Computed values

At the DFT (PBEsol) level, the (0001) face of RhZn₂Ga (space group P6₃/mmc, no. 194) (7.9 Å film) shows a WF of 4.3 eV.

According to r2SCAN meta-GGA, a (110) surface slab of AuCu₂Zn (about 9 Å thick ({101} on the underlying tetragonal axes)) has a WF of 4.9 eV.